First-principles data

θ-Al2O3 (C2/m), Hf on Al's site next to a vacancy of O, charge 0, spin 1/2, on the Al site with 6 O at a mean 1.93 Å and the O site with 3 Al at a mean 1.79 Å, about Cs symmetry, nucleus: Al with 6 O at 1.86 to 2.02 Å, 3.21 Å from the atom with the most spin, mean of 2 alike / PBEsol on HSE06 geometries / quadrupole coupling eQVzz/h of ²⁷Al 3.26 MHz / net spin on the atom (in its Voronoi cell) 0.003 electrons